Calculated properties

FeAuSb4 [P2/m], +3% biaxial strain in the (001) plane / v2-sregTM / density of states N(E) averaged over approximately EF ± 0.2 eV 0.592 states/eV per atom
Mg6SnAl [P4/mmm, #123] / GGA-PBEsol (remark: doubtful: the k-mesh, or the interpolation on it, may be too coarse) / elastic constant C44 19.50 GPa
fcc Ar / HSE06+D3 / D_calc 1.503 g/cm^3 / average nearest-neighbor distance ⟨dNN⟩ 3.966 Å / a-axis lattice constant 5.609 Å / average Ar-site bond length (12 nearest neighbors) 3.966 Å [measured: density 1.771 g/cm³ (fcc, 0 K), a = 5.31 Å (fcc, 4 K)]
ScPd2Sb [Immm, #71] / RPA@r2SCAN / ΔE relative to Fm-3m -15.49 meV/atom
SrCaCu4O4 [I-4m2, #119], [100]–[001] shear strain: +6.75% / mBJ (remark: doubtful: the cells may differ in a second way, such as a distortion that only some of them made, so their differences needn't come from the stated change) / electron effective mass 0.58 m₀
Sn4S5Te3 [P3m1] / PBEsol+D3(BJ) / density of states N(E) averaged over approximately EF ± 0.4 eV 0.283 states/eV per atom
Rh3VAs4 [Pm, #6] / MACE-MPA-0 (machine-learned potential) / average volume per atom 15.9 Å³ per atom
Pb2Zn4SSe5 [P3m1] / LDA / calculated Eg^dir 0.974 eV
tetragonal perovskite KNbO3 / DD-RSH-CAM / calculated Eg^dir 4.804 eV
O [P42/mnm, #136], under 8 GPa pressure / sX-LDA / highest spin moment of any atom 0.888 μB
MgPd2Ag [Fm-3m] / r2SCAN+D3(BJ) / average volume per atom 15.5 Å³ per atom
WPt2Co [Cmcm], at 6 GPa / r2SCAN+rVV10 (remark: doubtful) / average volume per atom 13.8 Å³ per atom
SrPbGeSe4 [Ama2, #40], [100]–[010] shear strain: +3.6% / MN12-SX / calculated E_gap 2.01 eV
MgMnSi [P4/nmm, #129] / PET-OMat-S (machine-learned potential) / formation energy -0.26 eV per atom
AlSc4N5 [I4/m] / GGA-PBEsol / calculated E_gap 0.17 eV
Fe7Ni2 [P-3m1, #164], +3.6% biaxial strain parallel to (0001) / HISS / calculated E_gap 0.00 eV